DFT results

compound  space group  case  method  result
tetragonal ZnZr2Ti intermetallic  P4/mmm  -  r2SCAN  electronic DOS in a window of about ±0.2 eV centered on the Fermi energy 1.134 states/eV per atom; mean Fermi velocity ⟨vF⟩ 2.773 10⁵ m/s; Drude plasma energy ħω_p averaged over directions 4.152 eV; in-plane Drude plasma frequency 4.461 eV; c-axis Drude plasma frequency 3.453 eV; directionally averaged resistivity–mean free path product 10.01 10⁻¹⁶ Ω m²
tetragonal Hf4PtPd intermetallic  P4/mmm  -  LDA  electronic DOS in a window of about ±0.2 eV centered on the Fermi energy 0.505 states/eV per atom
tetragonal Ti5MoCo4 intermetallic  P4/mmm  +1.5% biaxial strain parallel to (110)  r2SCAN  electronic DOS in a window of about ±0.2 eV centered on the Fermi energy 1.018 states/eV per atom; total energy per atom referenced to zero strain 4.664 meV per atom; mean in-plane stress (negative in compression) 3.661 GPa
tetragonal ruthenium silicide (RuSi2)  I4/mcm  fixed CoSi2 cell  LDA  electronic DOS in a window of about ±0.2 eV centered on the Fermi energy 0.585 states/eV per atom
trigonal Mo4W5 intermetallic  P-3m1  under +1.5% shear between [1-100] and [0001]  r2SCAN  electronic DOS in a window of about ±0.2 eV centered on the Fermi energy 0.480 states/eV per atom; total energy per atom referenced to zero strain 1.635 meV per atom; shear stress component 2.292 GPa
tetragonal PdNi2Tl intermetallic  P4/mmm  -  r2SCAN+rVV10  electronic DOS in a window of about ±0.2 eV centered on the Fermi energy 0.772 states/eV per atom; mean Fermi velocity ⟨vF⟩ 2.825 10⁵ m/s; degree of spin polarisation around EF -67.62 %; largest local magnetic moment (spin contribution) 0.464 μB
orthorhombic hafnium niobium silicide (HfNbSi)  Ima2  fixed HfWSi cell  r2SCAN  electronic DOS in a window of about ±0.2 eV centered on the Fermi energy 0.522 states/eV per atom; Drude plasma energy ħω_p averaged over directions 4.054 eV; directionally averaged resistivity–mean free path product 13.67 10⁻¹⁶ Ω m²
orthorhombic InCu intermetallic  Cmcm  -  HSE12+SOC  electronic DOS in a window of about ±0.2 eV centered on the Fermi energy 0.276 states/eV per atom; mean Fermi velocity ⟨vF⟩ 12.77 10⁵ m/s
NaCl-type InP  -  +1% biaxial strain parallel to (110)  SCAN  electronic DOS in a window of about ±0.2 eV centered on the Fermi energy 0.515 states/eV per atom; mean Fermi velocity ⟨vF⟩ 7.147 10⁵ m/s
Hf2Nb3N4  P-3m1  -  OFR2  electronic DOS in a window of about ±0.2 eV centered on the Fermi energy 0.345 states/eV per atom
cubic Ti2MoZn intermetallic  Fm-3m  -  rev-vdW-DF2  electronic DOS in a window of about ±0.2 eV centered on the Fermi energy 1.025 states/eV per atom; mean Fermi velocity ⟨vF⟩ 2.929 10⁵ m/s
Au3SF2  Immm  +0.8% uniaxial strain along [100]  HSE06+D3(BJ)  electronic DOS in a window of about ±0.2 eV centered on the Fermi energy 0.160 states/eV per atom; total energy per atom referenced to zero strain 0.254 meV per atom; uniaxial stress (tension positive) 0.625 GPa